Simulation summary

1. wurtzite zinc(II) oxide in P63mc, #186, bismuth on the zinc site (Bi_{Zn}), charge +2, spin 1/2, about C3v symmetry, nucleus: Zn with 4 O at 1.93 to 2.08 Å, 2.08 Å from the atom with the most spin, mean of 3 alike: PBEsol on HSE06 geometries (remark: another electronic state than HSE06's; not a gapped ground state in this method) zinc-67 nuclear quadrupole coupling constant (NQCC) 21.6 MHz, Voronoi atomic spin population ρ 0.003 electrons